| Crystal | Symmetry | Case | Functional | Remark | Isotropic ²⁹Si hyperfine parameter A_iso [MHz] | b(²⁹Si) (A∥ = a + 2b) [MHz] |
|---|---|---|---|---|---|---|
| 4H-SiC | P6_3mc, #186 | Pt(Si) defect, 4H polytype, charge -2, spin 1, on the hexagonal site of Si, about C3v symmetry, nucleus: Si with 4 C at 1.80 to 1.90 Å, 3.1 Å from the atom with the most spin, mean of 3 alike | DD-PBE0 on HSE06 geometries | the ground state is unsure; the isotropic part lacks core polarization | -11.3 | -0.64 |
| diamond cubic Si | - | Se(Si)–B(Si), charge 0, spin 1/2, about Cs symmetry, nucleus: Si with 4 Si at 2.36 to 2.37 Å, 8.09 Å from the atom with the most spin | PBEsol on HSE06 geometries | probably depends on the cell's size; the isotropic part lacks core polarization | -14.9 | -0.30 |
| α-quartz SiO2 | P3_221, #154 | Cu(i)–C(O), charge +2, spin 1/2, about C1 symmetry, nucleus: Si with 3 O at 1.57 to 1.68 Å and 1 C at 1.84 Å, 1.84 Å from the atom with the most spin | r2SCAN on HSE06 geometries | may be spin-contaminated; the isotropic part lacks core polarization | 32.5 | -1.58 |
| β-Si3N4 | - | V(N)–Hf(Si), charge -2, spin 1/2, on the N site with 3 Si at a mean 1.74 Å, about Cs symmetry, nucleus: Si with 4 N at 1.68 to 1.75 Å, 3.29 Å from the atom with the most spin | DFT-HSE06 | the isotropic part lacks core polarization | -39.8 | -1.78 |
| Si2N2O | Cmc2_1, #36 | Mn(Si) defect, charge -1, spin 2, about C1 symmetry, nucleus: Si with 1 O at 1.62 Å and 3 N at 1.68 to 1.74 Å, 3.01 Å from the atom with the most spin | PBEsol on HSE06 geometries | the isotropic part lacks core polarization | -8.92 | -0.74 |
| zinc blende Si0.5Ge0.5 | - | vanadium interstitial, an ordered alloy, charge 0, spin 1/2, about C3v symmetry, nucleus: Si with 4 Ge at 2.40 Å, 8.21 Å from the atom with the most spin, mean of 6 alike | DD-PBE0 on HSE06 geometries | the ground state is unsure; the isotropic part lacks core polarization | 3.65 | 0.10 |
| hafnon (HfSiO4) | - | Cu(Hf) defect, charge 0, spin 3/2, about Cs symmetry, nucleus: Si with 4 O at 1.57 to 1.67 Å, 3.49 Å from the atom with the most spin | DFT-HSE06 | a lower, rearranged state exists; the ground state is unsure; the isotropic part lacks core polarization | 9.48 | -0.24 |